MACE-MPA-0 (machine-learned potential) gives Ga substituting for Si in V3Si [C2] (1 in 8) a substitution energy E_sub of 1.30 eV.

r2SCAN+rVV10 gives the point defect Fe_{Mo} (next to 7 Mo, 6 Nb and 1 V) in NbVMo3 [C2/c] (1 in 18) (remark: doubtful: it includes the strain energy of another functional's geometry) a substitution energy E_sub of 1.27 eV.

rVV10 gives the point defect Sb_{Se} (site 6 of 7) in Sn3GeSSe7 [Cm] (1 in 21) a substitution energy E_sub of 0.83 eV.

r2SCAN+rVV10 gives the point defect Pb_{Ge} in HfRu2Ge [Fm-3m] (1 in 8) a substitution energy E_sub of 1.70 eV.

r2SCAN+D3(BJ)-ATM gives Hf substituting for Y in YRhZn4 [F-43m] (1 in 4) a substitution energy E_sub of 1.06 eV.

PET-MAD-S 1.6 (machine-learned potential) gives the point defect Sn_{Ru} (site 2 of 2) in nine-layer rhombohedral BaRuO3 (1 in 6) a substitution energy E_sub of -1.31 eV.

BEEF-vdW gives Bi substituting for Sb in Sc4CSb2 [I4/mmm] (1 in 10) (remark: doubtful: it includes the strain energy of another functional's geometry) a substitution energy E_sub of 0.59 eV.

HSE06 hybrid DFT predicts that the point defect Sn_{Ge} in Ag2CdGeS4 [Pna2_1] (1 in 4) has a substitution energy E_sub of 0.00 eV.

DFT (PBEsol) gives the point defect Sb_{Rh} in MgRhF6 [R-3] (1 in 4) a substitution energy E_sub of -4.37 eV.

DFT (PBEsol) predicts that the point defect Pb_{Eu} in KEuPdO3 [C2/m] (1 in 6) has a substitution energy E_sub of 5.29 eV.

DFT (PBEsol) gives the point defect Zr_{Hf} in Ti2Hf2MoC5 [R-3m] (1 in 8) a substitution energy E_sub of 0.18 eV.

PET-OMat-S (machine-learned potential) predicts that the point defect Bi_{Sn} in Zr6PdSn2 [P31m] (1 in 6) has a substitution energy E_sub of 0.46 eV.

HSE06 hybrid DFT predicts that the point defect Nb_{V} in Ba2VS4 [P2_1/m] (1 in 4) has a substitution energy E_sub of -0.04 eV.

rVV10 predicts that the point defect As_{Se} (next to 3 Hf) in Hf2ZrS4Se2 [P3m1] (1 in 8) has a substitution energy E_sub of 2.08 eV.

HSE06 hybrid DFT predicts that the point defect Ni_{Si} in full-Heusler Co2FeSi (1 in 8) has a substitution energy E_sub of 1.54 eV.

r2SCAN meta-GGA predicts that the point defect Ge_{Ta} in ZrTaN3 [Pnma] (1 in 8) has a substitution energy E_sub of 5.50 eV.

r2SCAN meta-GGA gives the point defect Cs_{K} (next to 4 Bi, 1 K and 6 Na) in K3Na3Bi2 [P3m1] (1 in 12) a substitution energy E_sub of 0.34 eV.

vdW-DF2 gives the point defect Pb_{Si} in La2Ru2GeSi [P4mm] (1 in 4) (remark: doubtful: it includes the strain energy of another functional's geometry) a substitution energy E_sub of 1.41 eV.

DFT-LDA gives the point defect C_{N} in Al3NP2 [Imm2] (1 in 9) (remark: doubtful: it includes the strain energy of another functional's geometry) a substitution energy E_sub of 3.46 eV.

r2SCAN meta-GGA gives the point defect Nb_{W} in Zr2WMo3 [R-3m] (1 in 4) a substitution energy E_sub of 0.10 eV.

DFT-LDA predicts that Au substituting for V (12-fold site) in V3B2 [P4/mbm] (1 in 18) (remark: doubtful: it includes the strain energy of another functional's geometry) has a substitution energy E_sub of 1.99 eV.

rev-vdW-DF2 gives the point defect W_{Sn} in SnPtSe4 [P-3m1] (1 in 4) a substitution energy E_sub of 0.27 eV.

vdW-DF-cx gives the point defect Mg_{Li} in LiCl2 [P-1] (1 in 8) (remark: doubtful: it includes the strain energy of another functional's geometry) a substitution energy E_sub of -0.76 eV.

SCAN predicts that the point defect Cl_{O} in Sr3AlO [Pm-3m] (1 in 8) (remark: doubtful: it includes the strain energy of another functional's geometry) has a substitution energy E_sub of 2.46 eV.

PET-OMat-S (machine-learned potential) predicts that the point defect Cu_{Au} in CaPdAu [C2/m] (1 in 12) has a substitution energy E_sub of 0.57 eV.

r2SCAN meta-GGA gives the point defect Zr_{Ta} in Ti3TaC2N2 [R-3m] (1 in 4) a substitution energy E_sub of -0.10 eV.

MACE-MPA-0 (machine-learned potential) gives the point defect Ni_{Pt} (4-fold site) in Ca2TaPt3Si4 [C222] (1 in 9) a substitution energy E_sub of 1.19 eV.

r2SCAN+rVV10 gives the point defect Cr_{Mn} in Nb6MnAl [Pm-3] (1 in 4) a substitution energy E_sub of 0.30 eV.

DFT (PBEsol) predicts that the point defect Cu_{Mg} (site 2 of 2) in MgHgS2 [Cm] (1 in 8) has a substitution energy E_sub of 3.04 eV.

vdW-DF-C09 gives the point defect P_{O} (next to 1 Bi) in KBa2BiO5 [Immm] (1 in 20) (remark: doubtful: it includes the strain energy of another functional's geometry) a substitution energy E_sub of 4.71 eV.

r2SCAN meta-GGA predicts that the point defect Te_{Se} in a sheet of CoSe (1 in 18) has a substitution energy E_sub of 0.45 eV.

DFT (PBEsol) gives Sn substituting for Bi (12-fold site) in Ba5Bi2O2 [P4/mmm] (1 in 8) (remark: doubtful) a substitution energy E_sub of 1.23 eV.